DFT results

Crystal	Space group	System	Functional	Remark	Result
indium gallium zinc oxide	P2/m, No. 10	nearest-neighbor Hf_In–Zn_Ga pair, q = 0 defect on the In lattice site with d(In–O) = 2.17–2.23 Å (×6), Ga/Zn row-ordered model	r²SCAN	-	net Bader charge of one oxygen atom located 3.6 Å from the centre of the defect -1.30 e; net Bader charge of one oxygen atom located 4.0 Å from the centre of the defect -1.33 e; O Bader charge averaged over 2 atoms located 4.2 Å from the center of the defect -1.30 e; Zn Bader charge averaged over 2 atoms located 4.5 Å from the center of the defect 1.34 e; net Bader charge of one oxygen atom located 5.9 Å from the centre of the defect -1.31 e
SiO2(101) (α-cristobalite, single SiOH: 4.9 nm⁻²)	-	O atom (in C6H18N3O3Sn; bonded to H and O; donating an H bond to O) of the adsorbed product of the step O-Sn(NMe2)3* + O3 → O-Sn(NMe2)2(NMeCH2-OOOH)* (earlier: Sn(NMe2)4 binds at O-H and loses NMe2 as HNMe2), adsorbed at an areal density of 0.61/nm²	r2SCAN ΔSCF on r2SCAN+rVV10 geometries	not checked against measurements; the product may have lower forms; less sure, as electrons probably drifted into a level that the hole pulls down	O 1s XPS chemical shift referenced to the O-bonded O atom of gas-phase O3 -2.38 eV; final-state term of the O 1s CLS (ref. O bound to O in gas-phase O3) -1.38 eV
non-polar orthorhombic (Pbcn) HfO2	-	clamped to the polar phase's (111) plane at +3% biaxial strain, in its own lowest orientation	r²SCAN	not checked against measurements	energy referenced to the polar Pca21 film -10.4 meV per formula unit